ThOsC6 (P6/mmm, #191) | r2SCAN+rVV10 | formation energy: -0.06 eV/atom
SbF3 (C2/m) | r2SCAN+rVV10 | formation energy: -2.39 eV/atom; vs experiment: SbF3 (Ama2): formation enthalpy = -909 kJ/mol (298 K)
Sr3Cu2O7 (I4/mmm, #139) | r2SCAN meta-GGA | formation energy: -1.81 eV/atom
RbLiMnO2 (P3m1) | r2SCAN meta-GGA | formation energy: -1.71 eV/atom
ThV2O7 (I4/mmm) | r2SCAN meta-GGA | formation energy: -2.92 eV/atom
K2Cr2S5 (Fdd2, #43) | DFT (PBE) | formation energy: -0.74 eV/atom
NaCrH4 (P2_1, #4) | HSE06 hybrid DFT | formation energy: -0.08 eV/atom
HfNi2Pt (P4/mmm, #123) | r2SCAN meta-GGA | formation energy: -0.74 eV/atom